Task: estimate the r2SCAN on r2SCAN+rVV10 geometries result for a C atom (in C5CrO5; bonded to O and Cr, and to 3 Ru of the surface; one of 2 alike) of reacted Cr(CO)6 (split into C5CrO5 (on Ru) and CO (on Ru)) on (2×2)-O_hcp/Ru(0001) at θ_O = 0.25 (adsorbate coverage of 0.99 per nm²) (remark: other products may be lower).
Answer: Bader effective charge of carbon in the ground state 0.48 e, QTAIM charge of C in the presence of the core hole, including the hole's charge -0.19 e and screening electrons gained by the adsorbate with the core hole (Bader count, which overstates charge transfer) 1.07

Task: estimate the r2SCAN on r2SCAN+rVV10 geometries result for a C atom (in C2H4O; bonded to H, O and C, and to C of the surface) of reacted MeCHO (turned into C3H7O (with CH3 from the slab, on Si)) on α-cristobalite SiO2(101) with 2.4 OSiMe3 and 2.4 OH per nm² (coverage 0.61 per nm²) (remark: one of several forms of this termination; other products may be lower).
Answer: Bader effective charge of carbon in the ground state 0.48 e, QTAIM charge of C in the presence of the core hole, including the hole's charge -0.56 e and screening electrons gained by the adsorbate with the core hole (Bader count, which overstates charge transfer) 0.64

Task: estimate the r2SCAN on r2SCAN+rVV10 geometries result for a C atom (bonded to H, O and C, and to 2 Mo of the surface) of intact adsorbed MeCHO on clean Mo(110) (adsorbate coverage of 0.89 per nm²).
Answer: Bader effective charge of carbon in the ground state 0.06 e, QTAIM charge of C in the presence of the core hole, including the hole's charge -0.68 e and screening electrons gained by the adsorbate with the core hole (Bader count, which overstates charge transfer) 0.71

Q: What does r2SCAN on r2SCAN+rVV10 geometries give for a C atom (bonded to H and 2 C; one of 5 alike) of intact adsorbed benzaldehyde on HfO<sub>2</sub>(-111) (monoclinic, hydroxylated, 2.3 terminal OH nm⁻² + 2.3 bridging OH nm⁻²) (adsorbate coverage of 0.76 per nm²)?
A: The Bader effective charge of carbon in the ground state is 0.02 e, the QTAIM charge of C in the presence of the core hole, including the hole's charge is -1.23 e, the screening electrons gained by the adsorbate with the core hole (Bader count, which overstates charge transfer) is 0.12 and the spread of the C 1s initial-state shifts across like atoms (highest minus lowest) is 0.41 eV.

Task: estimate the r2SCAN meta-GGA result for Al-site C next to O-site C in sapphire (Al<sub>2</sub>O<sub>3</sub>) (charge +3, atom: C with 3 O at 1.38 to 1.52 Å and 1 C at 1.49 Å, part of the defect).
Answer: ground-state partial charge on carbon from Bader analysis 1.49 e